{"compound": "BaYAgCuO5", "space_group": "#99", "method": "SCAN", "remark": "doubtful", "density of states within about 0.2 eV of the Fermi energy [states/eV per atom]": 0.301}
{"compound": "Ni", "method": "DFT-PBEsol", "magnetic moment [μB per atom]": 0.66, "experimental value": "saturation moment per atom = 0.604 μB (fcc)"}
{"compound": "HfZrTi2Se8", "space_group": "#6", "method": "PBE0", "remark": "doubtful: the step to a band edge, which was taken from another method's bands, may not hold here", "computed direct gap Eg,dir [eV]": 1.562}
{"compound": "AlCrP2S6", "system": "2D slab", "method": "DFT (LDA)", "E_vac − EF [eV]": 4.39}
{"compound": "YSc2In2N5", "space_group": "#166", "system": "+1% biaxial strain in the (11-20) plane, other dimensions held", "method": "DFT-PBEsol", "harmonic average of the effective mass of holes over crystal directions [m₀]": 0.418, "elastic strain energy [meV per atom]": 3.153, "mean in-plane stress (negative in compression) [GPa]": 4.353}
{"compound": "Sr3Fe2O5I2", "space_group": "#139", "method": "DFT-PBE", "remark": "doubtful: it includes the strain energy of another functional's geometry", "ΔHf [eV atom⁻¹]": -1.98}
{"compound": "MgZn3O4", "space_group": "#8", "system": "+3% biaxial strain in the (001) plane", "method": "CHGNet 0.3.0+D3(BJ) (machine-learned potential)", "elastic strain energy [meV per atom]": 8.917, "mean in-plane stress (negative in compression) [GPa]": 3.992}
{"compound": "GeSb2Te4", "space_group": "#160", "method": "optB88-vdW", "ΔHf [eV atom⁻¹]": -0.12, "experimental value": "GeSb2Te4 (layered tetradymite-like, R-3m): formation enthalpy = -79.14 kJ/mol (298 K, silver-saturated, extrapolated from 455-505 K, EMF of galvanic cells)"}
{"compound": "Ga3AlO6", "space_group": "#8", "system": "+1.5% uniaxial strain along [001]", "method": "CHGNet 0.3.0 (machine-learned potential)", "elastic strain energy [meV per atom]": 1.254, "axial stress under uniaxial loading (tensile positive) [GPa]": 2.464}
{"compound": "CsBiZr2O6", "space_group": "#123", "method": "HSE06@PBE", "computed direct gap Eg,dir [eV]": 4.011}
{"compound": "InGaS2", "space_group": "#187", "method": "PBE0", "computed direct gap Eg,dir [eV]": 2.647}
{"compound": "HfTaSi4", "space_group": "#38", "method": "PET-OMAD-S (machine-learned potential)", "Voigt–Reuss–Hill shear modulus [GPa]": 82.04, "Young's modulus E in the Hill approximation [GPa]": 207.9}